Calculated properties

dielectric-dependent r²SCAN hybrid on r²SCAN geometries gives the perfect dislocation of 60° character in silicon carbide (F-43m) (Burgers vector 1/2⟨110⟩, line along ⟨110⟩, glide plane (111), core structure: Si core: glide set, with a 5/7 ring and its core atoms paired along the line; C core: glide set, with a 5/7 ring and a single period, dipole array with cores 15 Å apart) (remark: the same calculation in HSE06 missed its lab check) a highest occupied level relative to the bulk VBM, over both cores (bulk band gap 2.6 eV) of 1.05 eV and a lowest empty electronic level of the two cores, referenced to the bulk E$_{v}$ (E$_{g}$,bulk = 2.6 eV) of 2.45 eV.
HSE06 on r²SCAN geometries predicts that the Shockley partial of 90° character in zinc telluride (F-43m) (Burgers vector 1/6⟨112⟩, line along ⟨110⟩, glide plane (111), core structure: glide set, unreconstructed, dipole array with cores 20 Å apart) (remark: this method missed its lab check) has a highest occupied level relative to the bulk VBM, over both cores (bulk band gap 2.24 eV) of 1.25 eV and a lowest empty electronic level of the two cores, referenced to the bulk E$_{v}$ (E$_{g}$,bulk = 2.24 eV) of 1.96 eV.
dielectric-dependent r²SCAN hybrid on r²SCAN geometries gives the perfect 0° (screw) dislocation in aluminum arsenide (F-43m) (Burgers vector 1/2⟨110⟩, line along ⟨110⟩, core structure: shuffle set, in the middle of a six-membered ring, dipole array with cores 20 Å apart) (remark: the same calculation in HSE06 missed its lab check) a highest occupied level relative to the bulk VBM (bulk band gap 2.35 eV) of 0.26 eV and a LUMO energy above the bulk valence-band edge, with a bulk bandgap of 2.35 eV of 2.20 eV.
dielectric-dependent r²SCAN hybrid on r²SCAN geometries predicts that the vacancy Frank partial in aluminum antimonide (F-43m) (1/3⟨111⟩ partial dislocation, line along ⟨110⟩, fault in the (111) plane, core configuration of lowest energy found, periodic dipoles with 18 Å between cores) (remark: the same calculation in HSE06 missed its lab check) has a highest occupied level relative to the bulk VBM, over both cores (bulk band gap 1.92 eV) of 0.20 eV and a lowest empty electronic level of the two cores, referenced to the bulk E$_{v}$ (E$_{g}$,bulk = 1.92 eV) of 1.40 eV.
r²SCAN predicts that the Lomer dislocation in indium phosphide (F-43m) (Burgers vector 1/2⟨110⟩, line along ⟨110⟩, glide plane (001), core structure: 5/7 ring, dipole array with cores 21 Å apart) (remark: the same calculation in HSE06 missed its lab check; the crystal between the cell's cores is strongly sheared) has a highest occupied level relative to the bulk VBM, over both cores (bulk band gap 1.03 eV) of 0.37 eV and a lowest empty electronic level of the two cores, referenced to the bulk E$_{v}$ (E$_{g}$,bulk = 1.03 eV) of 0.61 eV.
r²SCAN gives the perfect 0° (screw) dislocation in gallium arsenide (F-43m) (Burgers vector 1/2⟨110⟩, line along ⟨110⟩, core structure: glide set, reconstructed with a double period, dipole array with cores 20 Å apart) (remark: the same calculation in HSE06 missed its lab check) a highest occupied level relative to the bulk VBM (bulk band gap 0.96 eV) of 0.14 eV and a LUMO energy above the bulk valence-band edge, with a bulk bandgap of 0.96 eV of 0.79 eV.
r²SCAN predicts that the perfect 0° (screw) dislocation in indium arsenide (F-43m) (Burgers vector 1/2⟨110⟩, line along ⟨110⟩, core structure: shuffle set, in the middle of a six-membered ring, dipole array with cores 21 Å apart) (remark: the same calculation in HSE06 missed its lab check; the cell has little or no gap, so it may not be converged) has a highest occupied level relative to the bulk VBM (bulk band gap 0.08 eV) of 0.09 eV and a LUMO energy above the bulk valence-band edge, with a bulk bandgap of 0.08 eV of 0.19 eV.
HSE06 on r²SCAN geometries gives the (a+c)-type threading dislocation in gallium nitride (P6$_{3}$mc) (Burgers vector b = 1/3⟨11-23⟩, ξ ∥ [0001], glide plane (1-100), most stable core structure found, periodic dipole array, core–core distance 17 Å) (remark: this method missed its lab check) a highest occupied level relative to the bulk VBM (bulk band gap 3.21 eV) of 0.48 eV and a LUMO energy above the bulk valence-band edge, with a bulk bandgap of 3.21 eV of 2.78 eV.